Simulation summary

Al₂In₃Ti₃ (P6̄2m, No. 189) by MS0 -> density of states within about 0.2 eV of the Fermi level 0.781 states/eV per atom
YNi2Cu4 (I4/mmm), (101) surface, 7.6 Å film by DFT-LDA -> density of states within about 0.2 eV of the Fermi level 0.651 states/eV per atom
LaOsGe3 (I4mm) by WC -> density of states within about 0.2 eV of the Fermi level 0.382 states/eV per atom
Mg2Ru2Sn, (100) film, about 10 Å thick (on the ordered crystal's own axes), with Ag for the outermost Mg by r2SCAN meta-GGA (remark: doubtful: the cells may be in different spin or electronic states, so their differences needn't come from the stated change) -> density of states within about 0.2 eV of the Fermi level 0.705 states/eV per atom
IrV₃(1 1 0) slab (Fm3̄m, No. 225), 4.2 Å thick film by HSE06 hybrid DFT -> density of states within about 0.2 eV of the Fermi level 0.626 states/eV per atom
AgTi₄Zn, (110)-oriented film, ca. 8 Å thick, outermost silver exchanged for copper by HSE06 hybrid DFT -> density of states within about 0.2 eV of the Fermi level 0.411 states/eV per atom, spin polarisation near the Fermi level 16.45 %, largest spin moment on one atom 1.196 μB
Ru₃Ta(0001) slab (R3̄m, No. 166), 21.9 Å thick film by r2SCAN+SOC -> density of states within about 0.2 eV of the Fermi level 1.014 states/eV per atom
HfNiGe (Pnma), (010) surface, 5.7 Å film by r2SCAN meta-GGA -> density of states within about 0.2 eV of the Fermi level 0.715 states/eV per atom
NiPtTa₄, (101)-oriented film, ca. 8 Å thick, outermost nickel exchanged for palladium by HSE06 hybrid DFT -> density of states within about 0.2 eV of the Fermi level 0.635 states/eV per atom
HfTiTaPd (P4mm), (110) surface, 9.1 Å film by mBEEF -> density of states within about 0.2 eV of the Fermi level 1.077 states/eV per atom
Cu₂LaSi₂Y(112̄0) slab (P3̄m1, No. 164), 6.2 Å thick film by HSE12s+SOC (remark: doubtful: the cells may differ in a second way, such as a distortion that only some of them made, so their differences needn't come from the stated change) -> density of states within about 0.2 eV of the Fermi level 0.629 states/eV per atom
ordered Ta₀.₅Nb₀.₅Mo (Cmm2, No. 35) by BEEF-vdW -> density of states within about 0.2 eV of the Fermi level 0.706 states/eV per atom, mean Fermi velocity 5.738 10⁵ m/s